First-principles data

## hexagonal MoNbN2 (P-6m2, no. 187)
PW91 results
density of states within about 0.2 eV of the Fermi level: 0.472 states/eV per atom
mean Fermi velocity: 3.827 10⁵ m/s

## orthorhombic ordered Sn1.5Ge2.5C (Imm2, no. 44), +3% biaxial strain in the (001) plane
PBE results
lattice constant a: 4.022 Å
lattice constant b: 4.032 Å
lattice constant c: 27.90 Å
density: 5.457 g/cm³
mean distance to the nearest neighbour: 2.379 Å
shortest distance from Ge to its first shell of neighbours: 2.232 Å